Computed values

Calculations on TaLuO<sub>4</sub> (001) (I4<sub>1</sub>/a) (outermost layer 2 O, subsurface LuTa) with r2SCAN meta-GGA yield a γ<sub>surf</sub> of 1.09 J m⁻².